First-principles data

1. nitrogen atom on iridium (111) at a Me-amd precoverage of 2.5 per nm², 1.61 nm² cell, Me-amd: N,N'-dimethylacetamidinate: RPBE//rev-vdW-DF2 (remark: the same calculation in rev-vdW-DF2 missed its lab check on clean surfaces) E<sub>form</sub> using NH<sub>3</sub> gas and H<sub>2</sub> gas as references 0.73 eV
2. interstitial carbon near the interface between nitrided SiO<sub>2</sub> and 4H-SiC(11-20), 0.9 Å into the 4H-SiC from interface 2, bonded to 1 C + 2 Si at charge +2, bonded to 4 Si at charge -2, Fermi level at the VBM of 4H-SiC, against graphite: HSE06 (remark: one site in one model; the defect moves or rebonds away from this site; not checked against measurements) formation energy of the +1 charge state 3.72 eV, formation energy of the 0 charge state 4.86 eV